Simulation summary

* Mg3Y3Pd2Au, (10-10) film, about 13 Å thick (on the ordered crystal's own axes): PBEsol electron work function 3.28 eV
* FeSi [Pm-3m]: PBEsol+DMFT max. long-lived d moment (PM state) 0.121 μB, largest instantaneous d-shell moment m_inst 1.552 μB
* Al4ZrSiO10 [Amm2]: MACE-MPA-0 (machine-learned potential) mean atomic volume 10.5 Å³ per atom
* γ-TiAl [P4/mmm], Fe substituting for Al, 25% Fe: HSE12 spin polarization near EF 10.72 %, net spin magnetic moment per cell 1.047 μB, largest local magnetic moment (spin contribution) 3.295 μB
* TiW2 [I4/mmm]: HSE06 DOS within ~0.2 eV of EF 0.816 states/eV per atom, average Fermi velocity 4.914 10⁵ m/s
* MgCd₆Te₇ [No. 160], substitutional Zn on the Cd site (Zn_Cd) (site 1 of 6), 1 in 18: r2SCAN+D3(BJ) theoretical largest eigenvalue gap in the neighborhood of the Fermi level 1.299 eV, theoretical highest occupied to lowest unoccupied eigenvalue gap 1.299 eV
* palmierite-type strontium orthovanadate, substitutional Sn on the vanadium site (Sn_V), 25% Sn: PBEsol+U net spin magnetic moment per cell 1 μB
* K₂HSBr [No. 11]: HSE06 theoretical largest eigenvalue gap in the neighborhood of the Fermi level 4.550 eV, theoretical highest occupied to lowest unoccupied eigenvalue gap 4.550 eV
* Ag₂PdO₂ [No. 12], neutral O vacancy defect (Vac_O), 35-atom cell: HSE06 theoretical largest eigenvalue gap in the neighborhood of the Fermi level 1.346 eV, theoretical highest occupied to lowest unoccupied eigenvalue gap 1.346 eV
* Ti₂TaMo₃ [No. 156]: HSEsol theoretical E_gap 0.00 eV
* Zn₃Al [No. 139], neutral Al vacancy defect (Vac_Al), 32-atom cell: HSE12s DOS within ~0.4 eV of EF 0.285 states/eV per atom
* PtCoMn4 [P21/m]: HSE06 theoretical E_gap 0.00 eV
* HfPtNi4 [F-43m], Co substituting for Pt, 1 in 4: AM05 (remark: doubtful: the run may have ended in a false, metastable or unconverged electronic or spin state) DOS within ~0.4 eV of EF 1.282 states/eV per atom, net spin magnetic moment per cell 0.000 μB, largest local magnetic moment (spin contribution) 0.000 μB
* Ba2Mg2BiAsH2 [P21/m]: r2SCAN mass density 5.068 g/cc, nearest-neighbor distance averaged over all atoms 2.694 Å, cell parameter a 9.139 Å, unit cell dimension b 4.564 Å, lattice constant c 9.571 Å, cell angle beta (conventional cell) 90.16 deg
* Hf₃TiZn [No. 63]: PET-MAD-S 1.6 (machine-learned potential) polycrystalline shear wave velocity 1.730 km/s, elastic Debye temperature θD 214.3 K
* Nb₂TiVS₂O₆ [No. 38]: HSE06 DOS within ~0.4 eV of EF 0.083 states/eV per atom, spin polarization near EF -5.37 %, largest local magnetic moment (spin contribution) 1.691 μB
* ZrRhGa(101̄0) surface [No. 189], 12.5 Å film: vdW-DF2 (remark: doubtful: it includes the strain energy of another functional's geometry) surface formation energy 1.45 J/m^2
* La₃Mn₂Sb₃O₁₄ [No. 166], substitutional Sn on the Sb site (Sn_Sb), 1 in 6: HISS (remark: doubtful: the run may have ended in a false, metastable or unconverged electronic or spin state) theoretical largest eigenvalue gap in the neighborhood of the Fermi level 1.910 eV, theoretical highest occupied to lowest unoccupied eigenvalue gap 0.000 eV, largest local magnetic moment (spin contribution) 4.333 μB
* Mg₆PtGa₂ [No. 157], substitutional In on the Mg site (In_Mg) (13-fold site), 1 in 36: r2SCAN DOS within ~0.4 eV of EF 0.337 states/eV per atom
* CsHf₂Br₉ [No. 13], substitutional Te on the Br site (Te_Br) (site 2 of 5), 1 in 36: r2SCAN theoretical highest occupied to lowest unoccupied eigenvalue gap 0.784 eV
* wolframite-type zinc tungstate, substitutional Si on the W site (Si_W), 1 in 4: r2SCAN net spin magnetic moment per cell 2 μB, largest local magnetic moment (spin contribution) 0.711 μB
* NiAg2Al5 [R3m], (11-20) surface, 7.1 Å film: PBEsol z_max − z_min of the slab's atomic positions 5.790 Å, minimum nearest-neighbour distance 2.295 Å
* PtAu₈Ag₆ [No. 148], neutral Au vacancy defect (Vac_Au) (next to 6 Ag and 7 Au), 30-atom cell: r2SCAN DOS within ~0.4 eV of EF 0.264 states/eV per atom
* HfSnS2Se2 [P-3m1]: r2SCAN+D3(BJ) cell parameter a 3.703 Å, lattice constant c 12.10 Å